Calculated properties

niobium–iodine neutral-atom pair in isolation, lowest-energy spin-unrestricted solution found by scalar-relativistic ωB97M-V (remark: unlike r2SCAN's) → net number of unpaired spins (1.5 Å apart) 2, net number of unpaired spins (1.6 Å apart) 2, net number of unpaired spins (1.8 Å apart) 2, net number of unpaired spins (2 Å apart) 2
lutetium–thallium neutral-atom pair in isolation, lowest-energy spin-unrestricted solution found by scalar-relativistic PBE0 (remark: unlike r2SCAN's) → net number of unpaired spins (0.6 Å apart) 0.00, net number of unpaired spins (0.8 Å apart) 0.00, net number of unpaired spins (1.5 Å apart) 2
lutetium–bismuth neutral-atom pair in isolation, lowest-energy spin-unrestricted solution found by scalar-relativistic ωB97M-V (remark: unlike r2SCAN's) → net number of unpaired spins (1.4 Å apart) 0.00
indium–tantalum neutral-atom pair in isolation, lowest-energy spin-unrestricted solution found by scalar-relativistic LDA (remark: unlike r2SCAN's) → net number of unpaired spins (2.4 Å apart) 4
an isolated pair of neutral Fe and Ba atoms, lowest electronic state found, spin-unrestricted by scalar-relativistic Hartree-Fock (remark: unlike r2SCAN's) → net number of unpaired spins (1.8 Å apart) 4, net number of unpaired spins (2 Å apart) 4
an isolated pair of neutral N atoms, lowest electronic state found, spin-unrestricted by scalar-relativistic ωB97M-V (remark: unlike r2SCAN's) → net number of unpaired spins (0.05 Å apart) 0.00, net number of unpaired spins (0.25 Å apart) 0.00, net number of unpaired spins (0.3 Å apart) 0.00
an isolated pair of neutral Rh and I atoms, lowest electronic state found, spin-unrestricted by scalar-relativistic ωB97M-V (remark: unlike r2SCAN's) → net number of unpaired spins (0.5 Å apart) 2
manganese–yttrium neutral-atom pair in isolation, lowest-energy spin-unrestricted solution found by scalar-relativistic Hartree-Fock (remark: unlike r2SCAN's) → net number of unpaired spins (0.45 Å apart) 4, net number of unpaired spins (0.5 Å apart) 0.00, net number of unpaired spins (0.7 Å apart) 2, net number of unpaired spins (0.8 Å apart) 2, net number of unpaired spins (1.2 Å apart) 2, net number of unpaired spins (1.3 Å apart) 2
an isolated pair of neutral Ti and Bi atoms, lowest electronic state found, spin-unrestricted by scalar-relativistic PBE0 (remark: unlike r2SCAN's) → net number of unpaired spins (2 Å apart) 1
boron–titanium neutral-atom pair in isolation, lowest-energy spin-unrestricted solution found by scalar-relativistic r²SCAN → net number of unpaired spins (0.8 Å apart) 1, net number of unpaired spins (0.9 Å apart) 1, net number of unpaired spins (1 Å apart) 1, net number of unpaired spins (1.1 Å apart) 1, net number of unpaired spins (1.2 Å apart) 1, net number of unpaired spins (1.3 Å apart) 1
an isolated pair of neutral S and Sr atoms, lowest electronic state found, spin-unrestricted by scalar-relativistic Hartree-Fock (remark: unlike r2SCAN's) → net number of unpaired spins (1.2 Å apart) 0.00, net number of unpaired spins (1.6 Å apart) 2
niobium–molybdenum neutral-atom pair in isolation, lowest-energy spin-unrestricted solution found by scalar-relativistic r²SCAN (remark: spin-contaminated, so the true ground state's may differ) → net number of unpaired spins (0.4 Å apart) 1, net number of unpaired spins (0.45 Å apart) 1, net number of unpaired spins (2 Å apart) 1